At the r²SCAN level, Ge1 Sn1 Te2 [Pmn2_1, orthorhombic] (under an applied pressure of 4 GPa) shows a density of states at the Fermi level of 0.063 states/eV per atom.
According to GGA-PBEsol, As3 Mg2 P1 Pb2 [R3m, rhombohedral] has a density of states at the Fermi level of 0.117 states/eV per atom.